DFT results

DFT-r2SCAN run on (101) Al5Ni2Zr surface [I4/mmm], outermost layer a half layer of Al, subsurface Al and Ni finished: outer atoms move out from slab middle (Al) = -0.11 Å